Formula, Symmetry, Case, Method, Remark, Result
zirconium tantalum tungsten carbide (Zr2TaWC4), No. 10, "Mo replacing Ta, 1 out of 4", HISS, -, density of states within about 0.4 eV of the Fermi level 0.235 states/eV per atom
intermetallic Mg2Ga2Al3, No. 12, "Si replacing Ga, 1 out of 8", HSE06, -, density of states within about 0.4 eV of the Fermi level 0.246 states/eV per atom
intermetallic Nb2RhAl3, No. 194, "neutral vacancy on the Nb sublattice, 36 atoms per supercell", r2SCAN, -, density of states within about 0.4 eV of the Fermi level 0.570 states/eV per atom
Cu5ZnO8, I-4m2, "Cd substituting for Cu (4-fold site), 1 in 10", mBEEF, -, density of states within about 0.4 eV of the Fermi level 0.308 states/eV per atom; spin polarisation near the Fermi level 51.28 %; net spin moment of the cell 15 μB; largest spin moment on one atom 0.943 μB
CoGa5, I4/mcm, "neutral Ga vacancy (9-fold site), 24-atom cell", HSEsol, -, density of states within about 0.4 eV of the Fermi level 0.285 states/eV per atom
MgTi2Ni3, P4/mmm, -, optB88-vdW, -, density of states within about 0.4 eV of the Fermi level 0.981 states/eV per atom
intermetallic NbPd4, No. 87, -, vdW-DF2, -, density of states within about 0.4 eV of the Fermi level 0.759 states/eV per atom
La5Si2Te, No. 69, -, PBEsol, -, density of states within about 0.4 eV of the Fermi level 1.210 states/eV per atom
intermetallic Au3CuSn4, No. 164, "neutral vacancy on the Au sublattice (site 2 of 4), 48 atoms per supercell", PBEsol, -, density of states within about 0.4 eV of the Fermi level 0.361 states/eV per atom
scandium bismuth arsenide (Sc4BiAs2), No. 11, "neutral vacancy on the Bi sublattice, 28 atoms per supercell", HSE06, -, density of states within about 0.4 eV of the Fermi level 0.503 states/eV per atom
rhodium palladium nickel germanide (RhPdNi2Ge2), No. 99, -, r2SCAN, -, density of states within about 0.4 eV of the Fermi level 0.424 states/eV per atom
intermetallic BaRhIrSn2, No. 129, "Ag replacing Rh, 25% Ag substitution", HSE06, -, density of states within about 0.4 eV of the Fermi level 0.544 states/eV per atom
Si5C, No. 115, "B replacing C, 1 out of 8", HSE06, -, density of states within about 0.4 eV of the Fermi level 0.067 states/eV per atom
intermetallic InYGa, No. 189, -, HSE06, -, density of states within about 0.4 eV of the Fermi level 0.449 states/eV per atom
tungsten gallium aluminum germanide (W3GaAl3Ge2), No. 5, -, PBEsol, -, density of states within about 0.4 eV of the Fermi level 0.354 states/eV per atom
niobium titanium oxide (NbTi5O12), No. 12, -, r2SCAN+D3(BJ), -, density of states within about 0.4 eV of the Fermi level 0.453 states/eV per atom
Mg3Ga, R-3m, "neutral Mg vacancy (site 1 of 2), 32-atom cell", LDA, -, density of states within about 0.4 eV of the Fermi level 0.358 states/eV per atom
intermetallic MgMnSn, No. 129, "Zn replacing Mg, 1 out of 8", LDA, -, density of states within about 0.4 eV of the Fermi level 0.617 states/eV per atom; spin polarisation near the Fermi level -33.00 %; net spin moment of the cell 28 μB; largest spin moment on one atom 3.823 μB
ordered Ag3Ga0.5Al0.5, No. 123, "Cd replacing Ag (next to 8 Ag and 4 Ga), 1 out of 24", vdW-DF-cx, -, density of states within about 0.4 eV of the Fermi level 0.301 states/eV per atom
Co3GaAl2, P4/mmm, -, r2SCAN, -, density of states within about 0.4 eV of the Fermi level 0.500 states/eV per atom
titanium molybdenum silicide (Ti3MoSi4), No. 36, -, vdW-DF-C09, -, density of states within about 0.4 eV of the Fermi level 0.590 states/eV per atom
hafnium vanadium carbide (Hf2VC3), No. 164, "N replacing C (next to 3 Hf and 3 V), 1 out of 12", r2SCAN, -, density of states within about 0.4 eV of the Fermi level 0.326 states/eV per atom
ordered YTe0.5Se0.5, No. 194, "P replacing Se, 1 out of 8", PBEsol, -, density of states within about 0.4 eV of the Fermi level 0.328 states/eV per atom
Mg4IrCu, I422, "Pb substituting for Mg, 1 in 32", PBEsol, -, density of states within about 0.4 eV of the Fermi level 0.314 states/eV per atom
Zr3SiO, No. 63, "Pb replacing Zr (site 2 of 2), 8.33% Pb substitution", r2SCAN+rVV10, -, density of states within about 0.4 eV of the Fermi level 0.469 states/eV per atom
Lu2Pt, Pnma, -, vdW-DF-C09, -, density of states within about 0.4 eV of the Fermi level 0.850 states/eV per atom
barium copper silicide (Ba3Cu3Si2), No. 166, "neutral vacancy on the Si sublattice, 32 atoms per supercell", BEEF-vdW, -, density of states within about 0.4 eV of the Fermi level 0.519 states/eV per atom
intermetallic Ta2Co, No. 140, "Mo replacing Co, 1 out of 8", HSE12, doubtful: the cell isn't fully relaxed, density of states within about 0.4 eV of the Fermi level 0.569 states/eV per atom
intermetallic FeRh4AuGa2, No. 123, "neutral vacancy on the Au sublattice, 32 atoms per supercell", WC, -, density of states within about 0.4 eV of the Fermi level 0.791 states/eV per atom; spin polarisation near the Fermi level 4.90 %; net spin moment of the cell 16.68 μB; largest spin moment on one atom 3.168 μB
chromium manganese silicide (Cr5MnSi2), No. 115, "neutral vacancy on the Mn sublattice, 32 atoms per supercell", PBEsol, -, density of states within about 0.4 eV of the Fermi level 0.767 states/eV per atom
hafnium silicide (Hf3Si2), No. 127, -, HSE06, -, density of states within about 0.4 eV of the Fermi level 0.507 states/eV per atom
intermetallic Ti2MoAl, No. 123, "neutral Al antisite on the Ti site, 32 atoms per supercell", MS-B86bl, -, density of states within about 0.4 eV of the Fermi level 0.700 states/eV per atom